First-principles data

Au6AgSn8 (R-3), (0001) surface, 12.5 Å film by HISS => calculated band gap 0.0 eV
half-Heusler RuVSb, (110) surface plane, 10.6 Å thick film by HSE06 (remark: doubtful: it includes the strain energy of another functional's geometry) => surface energy 1.9 J/m2
Ga6P2As3Sb (Pmm2, #25), neutral Sb on the P site, 24-site supercell by TM => calculated widest gap near the Fermi level 0.547 eV, calculated gap between filled and empty levels 0.547 eV
In6Te2Se3S (P3m1), Pb substituting for In (site 6 of 6), 1 in 18 by rev-vdW-DF2 (remark: doubtful) => substitution energy 1.0 eV